Within LAK on r2SCAN geometries, a Zn atom (bonded to 5 O; 3.84 Å from the defect) at an O vacancy (charge 0; the missing O was bonded to 3 Ga; nearest metals Ga at 1.5 Å, Ga at 1.6 Å, Ga at 2.8 Å, Ga at 3.1 Å and Ga at 3.7 Å) in amorphous GaZnO_x (Ga/Zn = 5/1) (remark: such values missed their lab check; a learned potential made the glass) is found to have a ⁶⁷Zn C_Q of -11.1 MHz.
A Zn atom (bonded to 4 O; to 5 O without the defect; 2.57 Å from the defect) at an O vacancy with one H 3.0 Å away (charge -1; as H on metal; the missing O was bonded to 2 Ga and 1 Zn; the metals nearest to the vacant site are Zn at 1.8 Å, In at 2.0 Å, In at 2.5 Å, Ga at 3.3 Å and Ga at 3.5 Å) in non-crystalline In–Ga–Zn oxide with [In]:[Ga]:[Zn] = 2:3:1 was studied in HSE06 on r2SCAN geometries (remark: such values missed their lab check; a learned potential made the glass; metals trap two of the electrons, and in HSE06 such forms are almost never as stable as charge +1; includes a lasting rearrangement of the glass), where its ⁶⁷Zn C_Q equals 11.2 MHz.
A Zn atom (bonded to 5 O; 3.99 Å from the defect) at interstitial H (charge -1; as H on metal; nearest metals Zn at 1.5 Å, Zn at 1.8 Å, Zn at 2.1 Å, Zn at 2.7 Å and Zn at 3.1 Å) in amorphous InZnO_x (In/Zn = 1/3) was studied in r²SCAN (remark: such values missed their lab check; a learned potential made the glass; usually not the lowest form at this charge; the sign means little, as η is near 1), where its ⁶⁷Zn C_Q equals 14.7 MHz and its asymmetry parameter of the nuclear quadrupole interaction equals 0.90.
A Zn atom (bonded to 4 O; 3.60 Å from the defect) at an O vacancy (charge +2; the missing O was bonded to 2 In and 2 Zn; nearest metals Zn at 2.2 Å, In at 2.5 Å, Zn at 2.6 Å, In at 2.6 Å and Zn at 3.3 Å) in amorphous In-Zn oxide (In:Zn = 1:2) was studied in HSE06 on r2SCAN geometries (remark: such values missed their lab check; a learned potential made the glass), where its ⁶⁷Zn C_Q equals 25.9 MHz.
A Zn atom (bonded to 4 O at 1.97 to 2.02 Å) in non-crystalline In–Ga–Zn oxide with [In]:[Ga]:[Zn] = 2:1:3 (undefected host, quenched structure no. 5) was studied in r²SCAN (remark: such values missed their lab check; a learned potential made the glass; the sign means little, as η is near 1), where its ⁶⁷Zn C_Q equals 11.8 MHz and its asymmetry parameter of the nuclear quadrupole interaction equals 0.96.
Within HSE06 on r2SCAN geometries, a Zn atom (bonded to 4 O at 1.95 to 2.12 Å) in amorphous GaZnO_x (Ga/Zn = 1/2) (undefected host, quenched structure no. 4) (remark: such values missed their lab check; a learned potential made the glass) is found to have a ⁶⁷Zn C_Q of 30.9 MHz.
A Zn atom (bonded to 4 O; 3.62 Å from the defect) at interstitial H (charge -1; as a hydroxyl; nearest metals Zn at 2.4 Å, In at 2.6 Å, Ga at 2.6 Å, Ga at 2.6 Å and Zn at 2.7 Å) in non-crystalline In–Ga–Zn oxide with [In]:[Ga]:[Zn] = 1:3:6 was studied in r²SCAN (remark: such values missed their lab check; a learned potential made the glass; metals trap two of the electrons, and in HSE06 such forms are almost never as stable as charge +1), where its ⁶⁷Zn C_Q equals -28.9 MHz and its asymmetry parameter of the nuclear quadrupole interaction equals 0.68.
A Zn atom (neighbours O at 1.98, 2.04, 2.11 and 2.14 Å; H at 1.69 Å; nearest metal In at 2.89 Å; 1.69 Å from the defect) at an O vacancy holding one H (charge -1; as H on metal; the missing O was bonded to 3 In and 1 Zn; nearest metals In at 2.1 Å, In at 2.1 Å, In at 2.4 Å, Zn at 2.4 Å and Zn at 3.0 Å) in amorphous InGaZnO₄ was studied in LAK on r2SCAN geometries (remark: such values missed their lab check; a learned potential made the glass; it may ionize in a larger cell; metals trap two of the electrons, and in HSE06 such forms are almost never as stable as charge +1), where its ⁶⁷Zn C_Q equals 13.6 MHz and its asymmetry parameter of the nuclear quadrupole interaction equals 0.84.